| crystal | symmetry | case | theory | remark | E_vac − E_CBM [eV] |
|---|---|---|---|---|---|
| GeSe₂ | Fdd2, No. 43 | (010) face, 21.3-Å-thick slab | PBE+D3 | - | 4.32 |
| GeBiSbTe₄ | R3m, No. 160 | freestanding sheet, 1 layer thick | PBE | doubtful | 4.81 |
| LaYO3 | P3m1 | (11-20) surface, 5.7 Å film | HSE06@PBE | - | 1.18 |
| SnHfO₄ | P2₁/c, No. 14 | (010) face, 4.8-Å-thick slab | PBE | - | 5.31 |